First-principles data

crystal  symmetry  case  theory  result
Cu<sub>3</sub>Sn  P-6m2  on the lattice of Au3Sn  DFT (PBE)  density of states within about 0.2 eV of the Fermi level 0.368 states/eV per atom; mean Fermi velocity 9.632 10⁵ m/s
MnTi2SnO6  R3  +1.5% biaxial strain in the (0001) plane  DFT (PBEsol)  volume 11.7 Å³/atom